Calculated properties

The reaction [C4H7O2]* + HfCl4 → Cl* + [C4H7O2]HfCl3* at a full inhibitor layer of butanoic acid (bound by nPrCOOH + OH* → C4H7O2* + H2O; 5.0 per nm²) on OH-terminated amorphous HfO2 (6.7 OH nm⁻²) (1.19 nm² cell, gas at 10 Pa) was studied in transition-state theory on HSE06-D3(BJ)//r²SCAN+rVV10 (remark: not checked against measurements; a higher saddle may lie on the way; an unconfirmed saddle; one patch of a glass that a learned potential made; with estimated vibrations), where its log k (base 10, k in s⁻¹) for the surface reaction from the adsorbed state at 250 °C equals 4.6.
Within rev-vdW-DF2//r²SCAN+rVV10, the reaction [C4H9S]* + RuCpEt(CO)2 → [C4H9S]Ru(C5H5)Et(CO)* + CO (RuCpEt(CO)2 = dicarbonyl(cyclopentadienyl)(ethyl)ruthenium) at a full inhibitor layer of butanethiol (bound by BuSH → C4H9S* + ½ H2; 5.6 per nm²), less one molecule per cell, on bare TiN(100) (1.78 nm² cell) (remark: not checked against measurements; its electronic state is in doubt; other bonds change too; the reference layer relaxed to a lower form) is found to have a final-state energy with products adsorbed, relative to reactants at infinite separation of 2.11 eV.
The reaction O-H* + Ta(NtBu)(NMe2)3 → O-Ta(NtBu)(NMe2)2* + HNMe2 (Ta(NtBu)(NMe2)3 = (tert-butylimido)tris(dimethylamido)tantalum) at a full inhibitor layer of (dimethylamino)trimethylsilane (bound by SiMe3(NMe2) + H* → SiC3H9* + C2H7N; 2.8 per nm²), less one molecule per cell, on OH-terminated amorphous SiO2 (4.1 OH nm⁻²) (1.45 nm² cell) was studied in optB88-vdW//r²SCAN+rVV10 (remark: not checked against measurements; includes a rearrangement of the surface; one patch of a glass that a learned potential made; the slab has a lower form), where its shift of the transition-state energy by the inhibitor, inhibited less uninhibited surface, each at its best site equals 0.57 eV.
Within rev-vdW-DF2//r²SCAN+rVV10, the reaction HfCl4 → HfCl3* + Cl* at a full inhibitor layer of 1,3-diisopropylimidazol-2-ylidene (bound by IiPr → IiPr*; 1.3 per nm²), less one molecule per cell, on bare Cu(111) surface (1.48 nm² cell) (remark: not checked against measurements) is found to have an ETS relative to the separated reactants of -0.92 eV, an Ea from the adsorbed state of 0.19 eV, a shift of the transition-state energy by the inhibitor, inhibited less uninhibited surface, each at its best site of -0.28 eV and a final-state energy with products adsorbed, relative to reactants at infinite separation of -1.00 eV.
The reaction [Cl]* + Hf(NMe2)4 → NMe2* + [Cl]Hf(NMe2)3 (Hf(NMe2)4 = tetrakis(dimethylamido)hafnium) at a full inhibitor layer of dichlorodimethylsilane (bound by SiMe2Cl2 → SiC2H6* + 2 Cl*; 2.0 per nm²) on bare W(110) surface (1.48 nm² cell) was studied in optB88-vdW//r²SCAN+rVV10 (remark: not checked against measurements), where its final-state energy with products adsorbed, relative to reactants at infinite separation equals -0.90 eV and its overall energy change of reaction from isolated reactants to isolated products equals -0.24 eV.
The reaction [C4H9Si]H* + Hf(NMe2)4 → [C4H9Si]Hf(NMe2)3* + HNMe2 (Hf(NMe2)4 = tetrakis(dimethylamido)hafnium) at a full inhibitor layer of butylsilane (bound by SiH3(nBu) → SiC4H10* + H2; 6.3 per nm²), less one molecule per cell, on bare Ru(0001) (1.57 nm² cell) was studied in r²SCAN+rVV10 (remark: not checked against measurements; from a constrained structure, not a true saddle; the reference layer relaxed to a lower form), where its ETS relative to the separated reactants equals 7.30 eV and its Ea from the adsorbed state equals 7.92 eV.
Within transition-state theory on r²SCAN+rVV10, the reaction [C3H4F3S]* + MoCl5 → Cl* + [C3H4F3S]MoCl4 at a full inhibitor layer of CF3C2H4SH (bound by CF3C2H4SH → C3H4SF3* + ½ H2; 5.9 per nm²) on bare Mo(110) (1.54 nm² cell, gas at 10 Pa) (remark: not checked against measurements; a structure isn't fully relaxed; from a constrained structure, not a true saddle; the top may be a constrained point on the way into the layer; with estimated vibrations) is found to have an Arrhenius parameter Ea for the rate constant from the adsorbed state at 400 °C of 4.54 eV, a log k (base 10, k in s⁻¹) for the surface reaction from the adsorbed state at 400 °C of -21.6 and a log10 of the reaction probability per surface collision at 400 °C of -35.7.
The reaction Hf(NMe2)4 → Hf(NMe2)3* + NMe2* (Hf(NMe2)4 = tetrakis(dimethylamido)hafnium) at a full inhibitor layer of butanethiol (bound by BuSH → C4H9S* + H*; 3.6 per nm²) on clean CoSi2(111) terminated by a Si-Co-Si trilayer (1.10 nm² cell) was studied in optB88-vdW//r²SCAN+rVV10 (remark: not checked against measurements; a surface atom is drawn up, over an unknown barrier; from a constrained structure, not a true saddle), where its ETS relative to the separated reactants equals 4.17 eV, its Ea from the adsorbed state equals 5.29 eV and its shift of the transition-state energy by the inhibitor, inhibited less uninhibited surface, each at its best site equals 6.68 eV.
The reaction HfCl4 → HfCl3* + Cl* at a full inhibitor layer of aniline (bound by aniline → C6H6N* + H*; 2.7 per nm²), less one molecule per cell, on Al2O3 (amorphous, bare surface) (1.11 nm² cell, gas at 10 Pa) was studied in transition-state theory on rev-vdW-DF2//r²SCAN+rVV10 (remark: not checked against measurements; one patch of a glass that a learned potential made; the product can fall back, so it assumes a further step that takes 1 s; with estimated vibrations), where its log10 of the net turnover frequency in s⁻¹ at 150 °C, neglecting competing reactions equals -1.3, its log10 of the net turnover frequency in s⁻¹ at 250 °C, neglecting competing reactions equals -1.1 and its log10 of the net turnover frequency in s⁻¹ at 350 °C, neglecting competing reactions equals -2.7.
Within transition-state theory on optB88-vdW//r²SCAN+rVV10, bis(ethylcyclopentadienyl)ruthenium adsorbed on a full inhibitor layer of (3-aminopropyl)triethoxysilane (bound by APTES → SiC9H22NO3* + H*; 1.7 per nm²) on amorphous Si3N4 with 4.3 NH2 and 4.3 NH per nm² (1.16 nm² cell) (remark: not checked against measurements; one patch of a glass that a learned potential made; the reference layer relaxed to a lower form; the slab has a lower form; with estimated vibrations) is found to have a molecular desorption activation energy from the local Arrhenius slope at 250 °C of 1.07 eV, a log10 of the rate coefficient for molecular desorption in s⁻¹ at 150 °C of 5.5, a log10 of the rate coefficient for molecular desorption in s⁻¹ at 250 °C of 7.9 and a log10 of the rate coefficient for molecular desorption in s⁻¹ at 350 °C of 9.6.